{"compound": "tetragonal LiBiCu2O4", "space_group": "No. 129", "method": "hybrid DFT (HSE06)", "computed E_gap [eV]": 2.90}